Calculated properties

* trigonal Cd5Se4S(10-11) surface (space group #156): r²SCAN+rVV10 (remark: perhaps lowered by a distortion) γ_surf 0.52 J m-2